Calculated properties

crystal	symmetry	case	method	remark	result
(101)-oriented alpha-cristobalite SiO2 with a silanol number of 4.9 OH/nm2 (all single silanols)	-	reaction O-WF5* + H → O-WF4* + HF (ligand's removal by a hydrogen atom; following O-H* + WF6 → O-WF5* + HF; the grafted W is bonded to one O of the surface), calculated in a cell of 1.63 square nanometers	HSE06-D3(BJ)//r2SCAN+rVV10	-	position of the reacted slab's lowest empty electronic state relative to E_vac after release of any product gas -4.06 eV
bixbyite In2O3	Ia-3	Pt_i center, Δμi = 0 for all elements, relative to the elemental phases	HSE	a lower state may be missing; a hybrid suits this metal reservoir poorly; not checked against measurements	defect formation energy E^f for a mid-gap Fermi level 2.60 eV; stable charge state q at midgap EF 2 e; formation energy (charge +4, Fermi level at VBM) -2.54 eV; formation energy (charge +2, Fermi level at VBM) -0.01 eV
wurtzite ZnO	P63mc	vacancy on O's site, neutral, 1e20 defects/cm³	r2SCAN + T-matrix and Boltzmann transport	this method missed its lab check; the longest shear waves are probably too slow; a lower structure may have been missed; this charge state may not be the stable one	mean defect scattering rate of 0.5 THz phonons 0.036 ns⁻¹; mean defect scattering rate of 1 THz phonons 0.40 ns⁻¹
low-density a-InGaZnO4 (ρ = 4.75 g/cm³)	-	H atom (neighbours Ga at 1.58 Å (which has 3 O), In at 2.21 Å (4 O); nearest O at 2.72 and 2.76 Å) at an O vacancy holding one H (charge -1; as H on metal; the missing O was bonded to 2 In and 1 Ga; nearest metals Ga at 1.6 Å, In at 2.3 Å, Ga at 3.3 Å, In at 3.6 Å and In at 3.7 Å)	r²SCAN	such values missed their lab check, which had only other elements; a learned potential made the glass; metals trap two of the electrons, and in HSE06 such forms are almost never as stable as charge +1	quadrupolar coupling C_Q(²H) 0.084 MHz; ηQ 0.07